{"formula": "La₂Rh₃Al", "sg": "R3̄m", "case": "neutral antisite Rh on the La sublattice, 24-atom cell, μi = μi(pure element)", "xc": "PBEsol", "energy of formation [eV]": 2.03}
{"formula": "Mn₃CuAl₄", "sg": "P4/mmm", "case": "neutral missing Mn atom (site 2 of 2), 32-atom cell, μi = μi(pure element)", "xc": "r2SCAN", "energy of formation [eV]": 1.32}